crystal & space group & system & method & remark & result \\
\hline
tetragonal AlP & P4$_2$/mnm & at the lattice parameters of AlAs & sX-LDA & without LO-TO splitting & ω$_{max}$(Γ) 423 cm⁻¹ \\
trigonal ordered Zr$_{0.5}$Hf$_{0.5}$S$_{1.5}$Te$_{0.5}$ & P3m1 & +1% biaxial strain parallel to (0001), zero out-of-plane strain & DFT (LDA) & - & DOS within ~0.2 eV of E$_F$ 0.256 states/eV per atom; strain energy E$_s$ 2.061 meV atom⁻¹; mean biaxial stress (tension positive) 1.403 GPa \\
hexagonal ordered K$_2$NaAs$_{0.5}$P$_{0.5}$ & P-6m2 & - & r²SCAN+rVV10 & - & hole eff. mass (directional harmonic avg.) 0.903 m₀ \\
InSeO3F & P21/m & - & DFT (r2SCAN) & - & unit-cell parameter a 4.236 Å; cell parameter along the b axis 6.757 Å; length of lattice vector c 6.333 Å; density ρ 4.801 g/cc; mean nearest-neighbour (NN) spacing 1.836 Å; conventional unit-cell parameter β 95.66 ° \\
cubic FeIn & Pm-3m & - & DFT-PBEsol & - & net spin moment 1.0 μB per atom \\
WMo2Ru2 & Fmm2 & - & SevenNet-l3i5 (machine-learned potential) & - & volume 15 Å^3/atom \\
monoclinic ordered Ba$_{0.5}$Ca$_{0.5}$AgAs$_{0.25}$P$_{0.75}$ & Cm & - & PET-MAD-S 1.6 (machine-learned potential) & - & compression modulus 57 GPa \\
Ba4SbI2Cl3 & Cm & - & DFT-PBEsol & doubtful: the cell and its end members may not have kept one structure & mixing energy relative to Ba$_4$SbI$_5$ and Ba$_4$SbCl$_5$ in the C2/m structure 20.74 meV atom⁻¹ \\
monoclinic Au$_3$Ag$_2$ & C2/m & ε$_{biax}$ = +2.4% in the (001) plane & DFT (r2SCAN) & - & DOS within ~0.2 eV of E$_F$ 0.252 states/eV per atom; mean biaxial stress (tension positive) 2.096 GPa \\
CsSnTeS2 & P1 & - & ωB97X & - & volume 37 Å^3/atom \\
Cs2Na2HgAs2 & R-3m & - & DFT (r2SCAN) & - & lowest zone-center optical phonon frequency (negative if imaginary) 29.15 cm⁻¹ \\
YClBr2 & C2/m & +1.5% biaxial strain in the (001) plane & rVV10 & - & lowest zone-center optical phonon frequency (negative if imaginary) 39.73 cm⁻¹ \\